Computed values

Task: estimate the PBEsol result for a random distribution of Ir on the W sublattice of tungsten (W) [Im-3m, no. 229] (c = 3.0/100 per lattice site).
Answer: typical distance from Ir to the nearest Ir 5.31 Å, typical distance from Ir to the nearest W 2.73 Å and typical distance from W to the nearest W 2.70 Å